DFT results

Within DD-PBE0 on r2SCAN geometries, an extra K atom in amorphous TeO2 (charge 0, mean over cells) (remark: not checked against measurements; a learned potential made the glass; charge or spin leaves the guest in some cells; a lower path may be missing) is found to have a barrier to migrate 10 Å from its lowest site of 1.89 eV.

Within r2SCAN+rVV10 on r2SCAN geometries, an extra Co atom in OSG (SiCOH) in which one quarter of the bridges are CH2 (charge state +1, averaged over cells) (remark: not checked against measurements; the glass is a bond-switching model) is found to have a barrier to migrate 10 Å from its lowest site of 0.85 eV.

Within DD-PBE0 on r2SCAN geometries, interstitial Ni in amorphous Ta2O5 (charge state 0, averaged over cells) (remark: not checked against measurements; a learned potential made the glass) is found to have a barrier to migrate 10 Å from its lowest site of 1.23 eV.

an isolated Rh atom dissolved in a-SiO2 (OH:Si = 1:6) (charge state 0, averaged over cells) was studied in r2SCAN meta-GGA (remark: not checked against measurements; the glass is a bond-switching model; a lower path may be missing), where its barrier to migrate 10 Å from its lowest site equals 1.62 eV.

an interstitial In solute atom in hydrogenated amorphous silicon carbonitride SiCN:H (21% H) (charge state +1, averaged over cells) was studied in r2SCAN+rVV10 on r2SCAN geometries (remark: not checked against measurements; the glass is a bond-switching model; the guest binds to a flaw of the glass in some cells; the glass settles at the lowest site, which raises the barrier; a lower path may be missing), where its barrier to migrate 10 Å from its lowest site equals 3.07 eV.

Within HSE06 on r2SCAN geometries, interstitial Ca in amorphous La2O3 (charge state +2, averaged over cells) (remark: not checked against measurements; a learned potential made the glass; a lower path may be missing) is found to have a barrier to migrate 10 Å from its lowest site of 4.44 eV.

Within HSE06 on r2SCAN geometries, an extra Ti atom in amorphous SiOₓ with x = 1.5 (charge state +1, averaged over cells) (remark: not checked against measurements; the glass is a bond-switching model; charge or spin leaves the guest in some cells; an electronic state is unsure) is found to have a barrier to migrate 10 Å from its lowest site of 1.42 eV.

Within HSE06 on r2SCAN geometries, an extra Mn atom in organosilicate glass (SiCOH) with one methyl group to each Si (charge +1, mean over cells) (remark: not checked against measurements; the glass is a bond-switching model) is found to have a barrier to migrate 10 Å from its lowest site of 0.98 eV.